Task: estimate the r2SCAN meta-GGA result for orthorhombic Co3Ni (Pmma).
Answer: K_0 227 GPa

Q: What does r2SCAN meta-GGA give for orthorhombic Pd4P (Cmmm)?
A: The K_0 is 176 GPa.
Measurements on Pd4P (amorphous) find a bulk modulus of 160 GPa.

Q: What does r2SCAN meta-GGA give for triclinic Ca3MgHf3ZrO12 (P1)?
A: The K_0 is 168 GPa.

Task: estimate the r2SCAN meta-GGA result for cubic dititanium carbide.
Answer: K_0 148 GPa